First-principles data

Calculations on a Si vacancy near the interface of SiO2 on 4H-SiC(11-20) (on the 4H-SiC side, 3.8 Å from interface 2, site with 4 C nearest neighbors) with HSE06 (remark: one site in one model; the defect moves or rebonds away from this site; this method missed its lab check) yield an isotropic hyperfine constant a_iso for C1̄3 on the atom carrying the most spin, charge state 0 of 62.8 MHz.